Computed values

Within r2SCAN on HSE06 geometries, a calcium–fluorine defect pair (Ca_Y–F_O) in bixbyite Y2O3 (charge -1, spin 1/2, on the Y site with 6 O at a mean 2.28 Å, about C1 symmetry, nucleus: Y with 6 O at 2.27 to 2.34 Å, 3.83 Å from the atom with the most spin) (remark: hardly checked against measurements for such a metal; the orbital term is left out, and may be large; the isotropic part lacks core polarization) is found to have an isotropic hyperfine constant a of yttrium-89 of -23.6 MHz and an anisotropic ⁸⁹Y hyperfine parameter b (A∥ = a + 2b) of -1.33 MHz.